Calculated properties

Task: estimate the BEEF-vdW result for RhPSe [P213].
Answer: E_onset (α = 10 μm⁻¹) 1.553 eV, reflectance R at λ = 589 nm 54.33 %, index of refraction at 589 nm 5.410, k at 589 nm 2.510, index of refraction at 193 nm 1.128 and k at 193 nm 1.792

Task: estimate the HSE06 hybrid DFT result for a neutral Sc vacancy (next to 3 As and 3 Te) in Sc6GeAs2Te3 [P-1] (36-atom cell).
Answer: near-Fermi-level density of states (DOS, window half-width ≈ 0.4 eV) 0.231 states/eV per atom

Task: estimate the BEEF-vdW result for Ag_Ge⁰ in orthorhombic SnAg₂GeTe₄ [Fmm2] (32-atom cell, from the pure elements) (remark: doubtful: it includes the strain energy of another functional's geometry).
Answer: defect formation energy 0.35 eV

Q: What does r2SCAN+rVV10 give for Bi_Sn in tetragonal SnMnAg₂S₄ [I4̄] (1 in 4)?
A: The net spin magnetic moment per cell is 0.963 Bohr magnetons and the maximum atom-resolved spin moment is 4.282 Bohr magnetons.